Simulation summary

[r²SCAN+rVV10] zinc indium selenide (space group Fd-3m): modulus of rigidity (G) = 25 GPa, Young's modulus E = 67 GPa